First-principles data

r2SCAN+rVV10 run on a shorted capacitor of polar (Pca21) Hf0.5Zr0.5O2 (001) between Ta(110) electrodes, 8 cation planes thick, ordered alloy, bcc Ta strained to fit the film, abrupt single-domain model, polarization counted from cubic fluorite, at the interface that the polarization points away from (remark: not checked against measurements) finished: areal density of contacts from the film's Zr to the electrode's Ta = 12.6 per nm², shortest length of contacts from the film's Zr to the electrode's Ta = 3.11 Å, mean length of contacts from the film's Zr to the electrode's Ta = 3.41 Å